NpIn3 (space group Pm-3m), Y substituting for Np, 1 in 8; PBEsol (remark: doubtful: the moment doesn't fit the electron count, so bands are partly filled on this k-mesh); total magnetization of the cell 4.973 Bohr magnetons; maximum site-projected spin moment 3.989 Bohr magnetons
KLuO2 (space group P63/mmc), neutral Lu vacancy, 32-atom cell; SCAN+rVV10; total magnetization of the cell 2.942 Bohr magnetons; maximum site-projected spin moment 0.409 Bohr magnetons
Si2SSe3 (space group Cm), Sb substituting for Si, 12.5% Sb; r2SCAN+D3(BJ)-ATM (remark: doubtful: the k-mesh, or the interpolation on it, may be too coarse); total magnetization of the cell 0.333 Bohr magnetons; maximum site-projected spin moment 0.081 Bohr magnetons
GaS (space group R-3m), Li substituting for S, 1 in 14; r2SCAN0 (remark: doubtful); total magnetization of the cell 0.495 Bohr magnetons; maximum site-projected spin moment 0.054 Bohr magnetons
low-temperature monoclinic BiPO₄, P-site Ge (Ge_P), 1 in 4; r2SCAN; total magnetization of the cell 0.990 Bohr magnetons; maximum site-projected spin moment 0.172 Bohr magnetons
AlFe₉Si₆ (space group P1), middle pair; HSE06 (remark: doubtful: the cells may differ in a second way, such as a distortion that only some of them made, so their differences needn't come from the stated change); total magnetization of the cell 36.1 Bohr magnetons
Cs2FeNiC6N6 (space group Fm-3m), neutral N-on-C antisite, 32-atom cell; r2SCAN+rVV10; total magnetization of the cell 3 Bohr magnetons; maximum site-projected spin moment 1.706 Bohr magnetons
In5Ga2P7 (space group R3m), Ru substituting for Ga (site 2 of 2), 1 in 6; r2SCAN+D3(BJ); total magnetization of the cell 1 Bohr magnetons; maximum site-projected spin moment 0.476 Bohr magnetons